With r2SCAN+D3(BJ), we obtain for MoBr6 in P-31m (remark: without LO-TO splitting) a highest zone-center phonon frequency of 233 cm⁻¹.